DFT results

| compound | symmetry | functional | result |
|---|---|---|---|
| Ag₂MnS₃ | Cc | r²SCAN | ρ × λ (worst axis) 44.7 ×10⁻¹⁶ Ω m²; current spin polarization 100 % |
| AgGe₁₃Si₁₇P | Pm | r²SCAN | ρ × λ (worst axis) 400 ×10⁻¹⁶ Ω m² |
| Ba₅ScSe₆ | C2/m | r2SCAN+rVV10 | ρ × λ (worst axis) 66.3 ×10⁻¹⁶ Ω m² |
| Ca2RhIn | Cm | r2SCAN+rVV10 | ρ × λ (worst axis) 32.1 ×10⁻¹⁶ Ω m² |
| ScRhGa₂ | Cmcm | r²SCAN | ρ × λ (worst axis) 13.2 ×10⁻¹⁶ Ω m² |
| La₂Ni₂I | P6̄m2 | r2SCAN+rVV10 | ρ × λ (worst axis) 56.4 ×10⁻¹⁶ Ω m² |
| CrRhTe4 | P2/m | r2SCAN+rVV10 | ρ × λ (worst axis) 47.3 ×10⁻¹⁶ Ω m² |
| ScZnAl | Immm | r²SCAN | ρ × λ (worst axis) 12.8 ×10⁻¹⁶ Ω m²; current spin polarization -3 % |
| YPdAs | P6₃mc | r²SCAN | ρ × λ (worst axis) 233 ×10⁻¹⁶ Ω m² |
| FeAl | Cmmm | r²SCAN | ρ × λ (worst axis) 34.3 ×10⁻¹⁶ Ω m² |
| Sc₄CPSe₂ | P2/m | r²SCAN | ρ × λ (worst axis) 31.3 ×10⁻¹⁶ Ω m² |
| LaYPt₁₀ | Pmmm | r²SCAN | ρ × λ (worst axis) 14.7 ×10⁻¹⁶ Ω m² |
| LaCrAl₄ | Pmma | r²SCAN | ρ × λ (worst axis) 38.5 ×10⁻¹⁶ Ω m²; current spin polarization -11 % |
| Ca2Ag15In2 | R-3m | r²SCAN | ρ × λ (worst axis) 16.3 ×10⁻¹⁶ Ω m² |
| Ca₄Au₃Sn | Pmm2 | r²SCAN | ρ × λ (worst axis) 40.5 ×10⁻¹⁶ Ω m² |
| Ti3Fe4Zn | P4/mmm | r²SCAN | ρ × λ (worst axis) 14.3 ×10⁻¹⁶ Ω m²; current spin polarization 75 % |
| Pd₃Bi | P6₃/mmc | r²SCAN | ρ × λ (worst axis) 17.1 ×10⁻¹⁶ Ω m² |
| La₂CuSn | P2₁/m | r²SCAN | ρ × λ (worst axis) 54.5 ×10⁻¹⁶ Ω m²; current spin polarization 42 % |
| BaAg₈Zn₄ | I4/mmm | r²SCAN | ρ × λ (worst axis) 13.5 ×10⁻¹⁶ Ω m² |
| Sc₄AsP₃ | Cmmm | r²SCAN | ρ × λ (worst axis) 59.9 ×10⁻¹⁶ Ω m² |
| Zr₃Ti₂Bi₃ | P6₃/mcm | r²SCAN | ρ × λ (worst axis) 34.4 ×10⁻¹⁶ Ω m²; current spin polarization -18 % |
| Ta3Nb4Pd | Pmmm | r²SCAN | ρ × λ (worst axis) 11.8 ×10⁻¹⁶ Ω m² |
| Sc₃Rh₄Si₄ | Immm | r²SCAN | ρ × λ (worst axis) 28.6 ×10⁻¹⁶ Ω m² |
| NiMnSe3 | R-3 | r²SCAN | ρ × λ (worst axis) 131 ×10⁻¹⁶ Ω m²; current spin polarization 83 % |